| formula | symmetry | theory | exfoliation energy normalised by in-plane area [meV/Å²] |
|---|---|---|---|
| S2 Se1 Te1 W2 | Pm | r2SCAN+D4 | 22.7 |
| Hf1 O5 Te1 Zr2 | Pmmn | r2SCAN+rVV10 | 23.6 |
| MgSiF6·2H2O | P-1 | r2SCAN+rVV10 | 22.9 |
| B2 P3 | Pm | r2SCAN+rVV10 | 27.0 |
| GeS | R3m | r2SCAN+rVV10 | 11.9 |
| magnesium indium telluride (MgIn2Te4) | I-42m | r2SCAN+rVV10 | 15.1 |
| B2 C13 N2 | Pc | r2SCAN+rVV10 | 22.4 |
| zirconium bromide (ZrBr3) | C2/m | optB86b-vdW | 16.6 |
| rhombohedral Bi2Te3 | R-3m | r2SCAN+rVV10 | 18.8 |
| B1 F1 O1 | Pmn21 | r2SCAN+D4 | 12.8 |
| Be1 Br1 F1 | P21/c | r2SCAN+rVV10 | 7.6 |
| Cl1 Lu1 O1 | R-3m | rev-vdW-DF2 | 12.7 |